Computed values

At the r²SCAN+rVV10//rev-vdW-DF2 level, vanadium diphosphide (VP2) in C2/m, no. 12 (remark: not checked against measurements) shows a ΔGf(200 °C) in the harmonic approximation, relative to solid V and black P of -0.650 eV per atom, a ΔGf(300 °C) in the harmonic approximation, relative to solid V and black P of -0.642 eV per atom and a ΔGf(400 °C) in the harmonic approximation, relative to solid V and black P of -0.634 eV per atom.
According to RPBE//rev-vdW-DF2, Ni4B3 in Pnma, no. 62 (remark: not checked against measurements) has a Gibbs formation energy at 200 °C, harmonic phonons of -0.285 eV per atom, a Gibbs formation energy at 300 °C, harmonic phonons of -0.288 eV per atom and a Gibbs formation energy at 400 °C, harmonic phonons of -0.290 eV per atom.
According to RPBE//rev-vdW-DF2, Mo3B2 in P4/mbm, no. 127 (remark: not checked against measurements) has a Gibbs formation energy at 200 °C, harmonic phonons of -0.402 eV per atom, a Gibbs formation energy at 300 °C, harmonic phonons of -0.404 eV per atom and a Gibbs formation energy at 400 °C, harmonic phonons of -0.406 eV per atom.
At the RPBE//rev-vdW-DF2 level, m-hafnium(IV) oxide (remark: not checked against measurements) shows a ΔGf(200 °C) from Hf(s) and O2(g, 1 bar), harmonic approximation of -2.935 eV per atom, a ΔGf(300 °C) from Hf(s) and O2(g, 1 bar), harmonic approximation of -2.871 eV per atom and a ΔGf(400 °C) from Hf(s) and O2(g, 1 bar), harmonic approximation of -2.807 eV per atom.